Relaxed structures from a DFT study of the reaction Cl* + SiH3* → SiH3Cl (ligand's removal by a reducing agent's fragment; following SiH3Cl → SiH3* + Cl*; the grafted Si is bonded to three Co of the surface) on bare Co(0001)

They can include metastable forms and reference structures, such as a clean host or a free molecule. Learned potentials proposed many of the starting structures, and made any amorphous part.

A slab (ClCo64H3Si, net moment 114.3 μB), relaxed in r2SCAN+rVV10 with the first 32 atoms held:
69
Lattice="9.8533 0 0 -4.9267 8.5332 0 0 0 22.5" pbc="T T F"
Co 0 1.422 6
Co 2.463 1.422 6
Co 4.927 1.422 6
Co 7.39 1.422 6
Co -1.232 3.555 6
Co 1.232 3.555 6
Co 3.695 3.555 6
Co 6.158 3.555 6
Co -2.463 5.689 6
Co 0 5.689 6
Co 2.463 5.689 6
Co 4.927 5.689 6
Co -3.695 7.822 6
Co -1.232 7.822 6
Co 1.232 7.822 6
Co 3.695 7.822 6
Co 1.232 0.711 8.001
Co 3.695 0.711 8.001
Co 6.158 0.711 8.001
Co 8.622 0.711 8.001
Co 0 2.844 8.001
Co 2.463 2.844 8.001
Co 4.927 2.844 8.001
Co 7.39 2.844 8.001
Co -1.232 4.978 8.001
Co 1.232 4.978 8.001
Co 3.695 4.978 8.001
Co 6.158 4.978 8.001
Co -2.463 7.111 8.001
Co 0 7.111 8.001
Co 2.463 7.111 8.001
Co 4.927 7.111 8.001
Co 7.38 1.426 10.05
Co 1.224 3.556 10.046
Co -3.68 7.824 10.048
Co 3.683 7.829 10.028
Co -0.005 1.42 10.054
Co 2.47 1.42 10.063
Co 4.913 1.419 10.064
Co -1.238 3.561 10.055
Co 3.689 3.568 10.065
Co 6.157 3.565 10.056
Co -2.48 5.701 10.081
Co -0.009 5.706 10.057
Co 2.474 5.689 10.062
Co 4.92 5.678 10.107
Co -1.236 7.824 10.114
Co 1.22 7.817 10.07
Co 1.205 0.728 11.965
Co 6.181 0.722 11.963
Co 8.62 0.709 11.974
Co 0.004 2.846 11.976
Co 2.442 2.836 11.969
Co 4.925 2.842 11.952
Co 7.397 2.836 11.977
Co -1.217 4.957 11.962
Co 1.215 4.975 11.958
Co 2.482 7.121 11.967
Co 4.917 7.171 11.972
Co 3.687 0.754 12.057
Co 3.629 4.943 12.089
Co 6.207 4.931 12.076
Co -2.521 7.108 12.066
Co 0.035 7.088 12.053
H 3.637 4.753 13.713
H 6.222 4.755 13.704
Si 4.931 5.814 13.749
Cl -1.2 7.828 13.888
H 4.934 6.088 15.206

A slab (ClCo64H3Si, net moment 114.5 μB), relaxed in r2SCAN+rVV10 with the first 32 atoms held:
69
Lattice="9.8533 0 0 -4.9267 8.5332 0 0 0 22.5" pbc="T T F"
Co 0 1.422 6
Co 2.463 1.422 6
Co 4.927 1.422 6
Co 7.39 1.422 6
Co -1.232 3.555 6
Co 1.232 3.555 6
Co 3.695 3.555 6
Co 6.158 3.555 6
Co -2.463 5.689 6
Co 0 5.689 6
Co 2.463 5.689 6
Co 4.927 5.689 6
Co -3.695 7.822 6
Co -1.232 7.822 6
Co 1.232 7.822 6
Co 3.695 7.822 6
Co 1.232 0.711 8.001
Co 3.695 0.711 8.001
Co 6.158 0.711 8.001
Co 8.622 0.711 8.001
Co 0 2.844 8.001
Co 2.463 2.844 8.001
Co 4.927 2.844 8.001
Co 7.39 2.844 8.001
Co -1.232 4.978 8.001
Co 1.232 4.978 8.001
Co 3.695 4.978 8.001
Co 6.158 4.978 8.001
Co -2.463 7.111 8.001
Co 0 7.111 8.001
Co 2.463 7.111 8.001
Co 4.927 7.111 8.001
Co -0.005 1.428 10.038
Co -1.24 3.558 10.047
Co 3.692 3.558 10.045
Co -0.005 5.69 10.031
Co 2.456 5.7 10.046
Co 2.473 1.419 10.06
Co 4.927 1.409 10.101
Co 7.374 1.419 10.063
Co 1.228 3.559 10.057
Co 6.154 3.574 10.059
Co -2.468 5.7 10.095
Co 4.927 5.695 10.093
Co -3.7 7.82 10.093
Co -1.249 7.836 10.077
Co 1.227 7.846 10.067
Co 3.703 7.817 10.061
Co 1.212 0.747 11.958
Co 8.632 0.706 11.962
Co -0.007 2.849 11.971
Co 2.453 2.861 11.973
Co 4.925 2.874 11.966
Co 7.386 2.861 11.969
Co -1.195 4.963 11.966
Co 1.22 4.989 11.97
Co 3.655 4.969 11.961
Co -0.009 7.077 11.974
Co 2.459 7.106 11.978
Co 3.635 0.747 12.075
Co 6.211 0.74 12.097
Co 6.16 4.976 12.057
Co -2.458 7.097 12.082
Co 4.913 7.124 12.06
H 6.198 0.948 13.726
H 3.621 0.961 13.703
Si -0.022 8.43 13.764
Cl 6.106 6.394 13.923
H -0.034 8.16 15.221

A slab (ClCo64H3Si, net moment 114.3 μB), relaxed in r2SCAN+rVV10 with the first 32 atoms held:
69
Lattice="9.8533 0 0 -4.9267 8.5332 0 0 0 22.5" pbc="T T F"
Co 0 1.422 6
Co 2.463 1.422 6
Co 4.927 1.422 6
Co 7.39 1.422 6
Co -1.232 3.555 6
Co 1.232 3.555 6
Co 3.695 3.555 6
Co 6.158 3.555 6
Co -2.463 5.689 6
Co 0 5.689 6
Co 2.463 5.689 6
Co 4.927 5.689 6
Co -3.695 7.822 6
Co -1.232 7.822 6
Co 1.232 7.822 6
Co 3.695 7.822 6
Co 1.232 0.711 8.001
Co 3.695 0.711 8.001
Co 6.158 0.711 8.001
Co 8.622 0.711 8.001
Co 0 2.844 8.001
Co 2.463 2.844 8.001
Co 4.927 2.844 8.001
Co 7.39 2.844 8.001
Co -1.232 4.978 8.001
Co 1.232 4.978 8.001
Co 3.695 4.978 8.001
Co 6.158 4.978 8.001
Co -2.463 7.111 8.001
Co 0 7.111 8.001
Co 2.463 7.111 8.001
Co 4.927 7.111 8.001
Co 7.389 1.428 10.047
Co 1.224 3.558 10.049
Co 6.156 3.553 10.036
Co -2.466 5.713 10.036
Co -0.006 5.696 10.044
Co 1.226 7.832 10.045
Co 0.009 1.418 10.061
Co 2.462 1.418 10.083
Co 4.91 1.425 10.062
Co -1.242 3.561 10.052
Co 3.696 3.568 10.056
Co 2.464 5.689 10.07
Co 4.91 5.694 10.1
Co -3.705 7.813 10.118
Co -1.245 7.827 10.105
Co 3.695 7.828 10.05
Co 6.16 0.728 11.964
Co 8.624 0.735 11.966
Co -0.009 2.848 11.971
Co 2.448 2.866 11.955
Co 4.95 2.858 11.967
Co 7.393 2.854 11.98
Co -1.242 4.987 11.964
Co 1.201 4.972 11.975
Co 6.21 4.963 11.981
Co 0.025 7.095 11.967
Co 2.447 7.122 11.956
Co 1.239 0.739 12.058
Co 3.713 0.726 12.051
Co 3.63 4.934 12.082
Co -2.464 7.097 12.097
Co 4.862 7.155 12.053
H 3.473 5.008 13.718
H 4.673 7.245 13.698
Si 5.019 5.629 13.759
Cl 2.533 0.069 13.922
H 5.266 5.495 15.214

A slab (ClCo64H3Si, net moment 114.3 μB), relaxed in r2SCAN+rVV10 with the first 32 atoms held:
69
Lattice="9.8533 0 0 -4.9267 8.5332 0 0 0 22.5" pbc="T T F"
Co 0 1.422 6
Co 2.463 1.422 6
Co 4.927 1.422 6
Co 7.39 1.422 6
Co -1.232 3.556 6
Co 1.232 3.556 6
Co 3.695 3.556 6
Co 6.158 3.556 6
Co -2.463 5.689 6
Co 0 5.689 6
Co 2.463 5.689 6
Co 4.927 5.689 6
Co -3.695 7.822 6
Co -1.232 7.822 6
Co 1.232 7.822 6
Co 3.695 7.822 6
Co 1.232 0.711 8.001
Co 3.695 0.711 8.001
Co 6.158 0.711 8.001
Co 8.622 0.711 8.001
Co 0 2.844 8.001
Co 2.463 2.844 8.001
Co 4.927 2.844 8.001
Co 7.39 2.844 8.001
Co -1.232 4.978 8.001
Co 1.232 4.978 8.001
Co 3.695 4.978 8.001
Co 6.158 4.978 8.001
Co -2.463 7.111 8.001
Co 0 7.111 8.001
Co 2.463 7.111 8.001
Co 4.927 7.111 8.001
Co 4.916 1.426 10.049
Co -1.241 3.556 10.046
Co 1.219 7.829 10.029
Co 3.709 7.824 10.048
Co 0.006 1.42 10.063
Co 2.449 1.419 10.063
Co 7.385 1.42 10.054
Co 1.224 3.568 10.065
Co 3.693 3.566 10.055
Co 6.151 3.562 10.055
Co -2.473 5.706 10.058
Co 0.009 5.689 10.062
Co 2.455 5.679 10.107
Co 4.909 5.701 10.081
Co -3.7 7.825 10.114
Co -1.244 7.817 10.071
Co 3.716 0.722 11.964
Co 6.156 0.709 11.975
Co 8.594 0.729 11.966
Co -0.02 2.836 11.969
Co 2.461 2.843 11.951
Co 4.934 2.835 11.976
Co 7.392 2.846 11.976
Co -1.249 4.975 11.958
Co 6.172 4.955 11.962
Co 0.017 7.121 11.967
Co 2.454 7.172 11.975
Co 1.224 0.753 12.057
Co 1.164 4.944 12.09
Co 3.745 4.933 12.076
Co -2.429 7.089 12.054
Co 4.869 7.108 12.064
H 1.17 4.752 13.714
H 3.765 4.757 13.704
Si 2.468 5.81 13.75
Cl -3.668 7.825 13.89
H 2.475 6.089 15.205
